DFT results

We ran rev-vdW-DF2 on SiBrCH3 adsorbed on Si-terminated ZrSi2(021) (axes c < a < b) (remark: this method missed its lab check) and found that its reaction energy of formation from gaseous CH₄, SiH₄, HBr and H₂ is -1.57 eV. We ran HISS on a germanium vacancy close to the interface between SiO₂ and Si₀.₇₅Ge₀.₂₅(110) strained to the Si lattice constant (6.8 Å into the Si0.75Ge0.25 from interface 1, at a site bonded to 1 Ge + 3 Si, Fermi level at the VBM of Si0.75Ge0.25, against Ge) (remark: one site in one model; a nearby site is lower; a lower state of another sort isn't counted; not checked against measurements) and found that its defect formation energy E_f for q = 0 is 4.29 eV and its defect formation energy E_f for q = -1 is 4.94 eV. We ran HISS on interstitial H near the interface of amorphous Al2O3 on ZnO(11-20) (1.9 Å into the amorphous Al2O3 from interface 1, bonded to 1 O at charge +1, bonded to 1 Al at charge -1, Fermi level at the VBM of ZnO, against H2 molecules) (remark: one site in one model; not checked against measurements) and found that its defect formation energy E_f for q = +1 is -3.62 eV, its defect formation energy E_f for q = 0 is 2.49 eV and its defect formation energy E_f for q = -1 is 4.71 eV. We ran HSE06 on the H interstitial near the interface between HfO₂/SiO₂ and Si₀.₇₅Ge₀.₂₅(001) strained to Si (0.3 Å into the amorphous SiO2 from interface 4, the lower (001) face of Si0.75Ge0.25 against SiO2, bonded to 1 O at charge +1, bonded to 1 Si at charge -1, Fermi level at the VBM of Si0.75Ge0.25, against H2 molecules) (remark: one site in one model; its rebonding leaves an atom further out short of a bond; not checked against measurements) and found that its defect formation energy E_f for q = 0 is 1.19 eV. We ran RPBE//rev-vdW-DF2 on OH adsorbed on Ir(211) precovered with 12.8 F per nm² (1.09 nm² cell) (remark: the same calculation in rev-vdW-DF2 missed its lab check on clean surfaces; the layer rearranges into a higher form than its reference, and a lower one may exist) and found that its formation energy relative to H₂O(g) and H₂(g) is 0.73 eV and its ΔE_ads relative to the clean surface (positive = weaker adsorption) is 1.03 eV. When interstitial H near the interface of Si4O5N2 on Si(001) (8.2 Å into the Si from interface 2, bonded to 2 Si at charge +1, bonded to 1 Si at charge -1, Fermi level at the VBM of Si, against H2 molecules) is calculated with r²SCAN (remark: one site in one model; its depth differs with its charge; not checked against measurements), the defect formation energy E_f for q = -1 is 2.19 eV. We ran r²SCAN on interstitial H near the Al₂O₃/In-terminated InP(001) interface (0.7 Å into the amorphous Al2O3 from interface 2, the lower cation-terminated (001) face of InP against Al2O3, bonded to 1 O at charge +1, bonded to 1 In at charge -1, Fermi level at the VBM of InP, against H2 molecules) (remark: one site in one model; not checked against measurements) and found that its defect formation energy E_f for q = -1 is 1.59 eV. When Ir(CH₂CHCH) on the Al/Ir-terminated (110) surface of IrAl at an initial Al(CH₃) coverage of 5.9 nm⁻² (1.02 nm² cell) is calculated with r²SCAN+rVV10//rev-vdW-DF2 (remark: the same calculation in rev-vdW-DF2 missed its lab check on clean surfaces; the layer rearranges into a higher form than its reference, and a lower one may exist; an adsorbed state may be short-lived), the E_form (ref. Ir(s), CH₄(g), H₂(g)) is 3.08 eV and the ΔE_ads relative to the clean surface (positive = weaker adsorption) is -0.77 eV.